| crystal | symmetry | system | theory | remark | substitution energy [eV] |
|---|---|---|---|---|---|
| rock-salt HfC | Fm-3m | Ti substituting for Hf, 1 in 16 | optB88-vdW | doubtful: it includes the strain energy of another functional's geometry | 0.51 |
| IrWO5 | Amm2 | Nb substituting for W, 1 in 4 | r²SCAN | - | -2.03 |
| W3Mo5N8 | Cm | V substituting for W (site 1 of 3), 1 in 6 | PBE | - | -1.73 |
| Al₂Cu | P-3m1 | Al-site B (BAl), 1 in 18 | PBE | - | 2.20 |
| NaO4I | C2/c | N substituting for O, 1 in 16 | LAK | doubtful: it includes the strain energy of another functional's geometry | 4.61 |
| Ga₅Al₂PAs₆ | Cm | As-site Te (TeAs) (site 5 of 6), 1 in 18 | PBEsol | doubtful | 0.96 |
| ordered Mg₀.₂Cd₀.₄Zn₀.₄S | R3m | S-site P (PS) (site 2 of 5), 1 in 20 | LDA | doubtful: it includes the strain energy of another functional's geometry | 3.35 |
| wurtzite GaAs | P63mc | Pb substituting for Ga, 1 in 24 | PET-OMat-S (machine-learned potential) | - | 1.41 |
| ScAlO₃ | R32 | Al-site Ge (GeAl), 1 in 8 | PET-OMat-S (machine-learned potential) | - | 4.36 |
| SnReS₄ | P-6m2 | S-site Sb (SbS) (next to 3 Re), 1 in 16 | LDA | doubtful: it includes the strain energy of another functional's geometry | 0.38 |
| NaYF₄ | R-3m | Y-site Sc (ScY), 1 in 4 | MACE-MPA-0 (machine-learned potential) | - | 0.90 |
| ordered Sn₀.₁₂₅Si₀.₃₇₅Ge₀.₅ | P3m1 | Ge-site As (AsGe) (site 3 of 4), 1 in 16 | AM05 | doubtful: it includes the strain energy of another functional's geometry | 0.46 |
| MnP-type PdSi | - | Si-site Al (AlSi), 1 in 16 | PBEsol | - | -0.56 |
| ordered Mg₀.₇₅Zn₀.₂₅S | P-6m2 | Zn-site Al (AlZn), 1 in 4 | MACE-MPA-0 (machine-learned potential) | - | -0.05 |
| Ga₅AlN₆ | R3 | N-site C (CN) (site 2 of 4), 1 in 24 | SevenNet-l3i5 (machine-learned potential) | - | 2.65 |
| ordered Ga₀.₇₅Al₀.₂₅As | Cm | Al-site Ge (GeAl) (site 1 of 2), 1 in 4 | PBEsol | - | 1.40 |